Calculated properties

Compound	Symmetry	Functional	DOS within ~0.2 eV of EF [states/eV per atom]
orthorhombic MoZrS4	Cmmm	AM05	0.768